First-principles data

RaSr2PdO5 (Immm), uniaxial strain ∥ [010]: -1.6%
functional: r2SCAN
longest distance from Ra to its first shell of neighbours: 2.968 Å
mean transverse strain: 0.326 %